TiV2TaC4 [#25] / PBEsol / N(E) within ~0.2 eV of EF: 0.424 states/eV per atom / G_Hill: 218.7 GPa / polycrystalline Young's modulus (Hill): 531.8 GPa / Poisson's ratio (Voigt–Reuss–Hill average): 0.216 / polycrystalline longitudinal sound velocity: 8.595 km s⁻¹ / polycrystalline shear wave velocity: 5.173 km s⁻¹
Pt3B [#182] / HSE06 / N(E) within ~0.2 eV of EF: 0.275 states/eV per atom
Mo6RhNi [#200] / HSE06 / N(E) within ~0.2 eV of EF: 1.012 states/eV per atom
BaAuGaSn2 [#107] / HSE06 / N(E) within ~0.2 eV of EF: 0.265 states/eV per atom
BaAuZn2 [R3m] / PBEsol+SOC / N(E) within ~0.2 eV of EF: 0.541 states/eV per atom / average vF: 5.467 10⁵ m/s
SrPtGa2 [R-3m] / r2SCAN / N(E) within ~0.2 eV of EF: 0.744 states/eV per atom / average vF: 4.442 10⁵ m/s / isotropically averaged Drude plasma energy: 5.065 eV / ħω_p,ab: 5.901 eV / free-carrier plasma energy in the c direction: 2.707 eV / directionally averaged resistivity–mean free path product: 11.70 10⁻¹⁶ Ω m²
Mo6PtAg [#200] / HSE03 / N(E) within ~0.2 eV of EF: 0.655 states/eV per atom
Heusler ScCu2In / HSE06 / N(E) within ~0.2 eV of EF: 0.284 states/eV per atom / average vF: 7.406 10⁵ m/s
ScGa2 [#191] / PBEsol / N(E) within ~0.2 eV of EF: 0.395 states/eV per atom / average vF: 5.689 10⁵ m/s
CaFe2Si2 [I4/mmm], +2% uniaxial strain along [100], other dimensions held / PBEsol+SOC / N(E) within ~0.2 eV of EF: 0.879 states/eV per atom / max. atomic spin moment ms: 1.484 μB / maximum absolute m_orb over all atomic sites: 0.044 μB
HfVCN [P-6m2], on the lattice of HfNbCN / r2SCAN (remark: doubtful: the average over energy may be far from the value at the Fermi level itself, and can even change the other way) / N(E) within ~0.2 eV of EF: 0.218 states/eV per atom
BaPtZn2Sn [#107] / r2SCAN / N(E) within ~0.2 eV of EF: 0.423 states/eV per atom / isotropically averaged Drude plasma energy: 4.143 eV / ħω_p,ab: 4.087 eV / free-carrier plasma energy in the c direction: 4.253 eV / directionally averaged resistivity–mean free path product: 20.02 10⁻¹⁶ Ω m² / resistivity–mean free path product in the basal plane: 18.44 10⁻¹⁶ Ω m²
MgZn5 [#155] / optPBE-vdW / N(E) within ~0.2 eV of EF: 0.271 states/eV per atom
Co2GaGe [#225], +1.5% biaxial strain in the (001) plane / HSE06 / N(E) within ~0.2 eV of EF: 0.266 states/eV per atom / DOS spin polarization near EF: -19.06 % / max. atomic spin moment ms: 1.099 μB / energy relative to the unstrained structure: 4.671 meV/atom / mean in-plane stress (negative in compression): 3.966 GPa
BaGeO [R-3m] / LDA / N(E) within ~0.2 eV of EF: 0.366 states/eV per atom
CaZrPd2 [#123] / vdW-DF-cx (remark: doubtful) / N(E) within ~0.2 eV of EF: 0.650 states/eV per atom / average vF: 4.277 10⁵ m/s
YCo2P2 [#139] / PBEsol / N(E) within ~0.2 eV of EF: 0.478 states/eV per atom / DOS spin polarization near EF: 0.27 % / G_Hill: 112.6 GPa / polycrystalline Young's modulus (Hill): 275.4 GPa / stiffness matrix element C11: 319.8 GPa / stiffness matrix element C12: 76.81 GPa
TiAl3-type VPd3 / optB88-vdW / N(E) within ~0.2 eV of EF: 0.854 states/eV per atom / average vF: 2.904 10⁵ m/s / DOS spin polarization near EF: 33.09 % / max. atomic spin moment ms: 0.594 μB
Mg2Cu3In [#65] / PBEsol / N(E) within ~0.2 eV of EF: 0.219 states/eV per atom
MgYZn4 [#191] / AM05 / N(E) within ~0.2 eV of EF: 0.428 states/eV per atom
ordered Ge0.25Sn0.625Si0.125 [#35] / MS2 / N(E) within ~0.2 eV of EF: 0.081 states/eV per atom
Ti4Mg3 [#191], on the lattice of Ti4Al3 / LDA / N(E) within ~0.2 eV of EF: 1.448 states/eV per atom
LaSc2Ga3 [P4/mmm], +0.8% biaxial strain in the (001) plane / PBEsol / N(E) within ~0.2 eV of EF: 0.504 states/eV per atom / energy relative to the unstrained structure: 0.829 meV/atom / mean in-plane stress (negative in compression): 0.776 GPa
ordered In0.25Al0.75 [#12] / LDA / N(E) within ~0.2 eV of EF: 0.431 states/eV per atom / average vF: 12.23 10⁵ m/s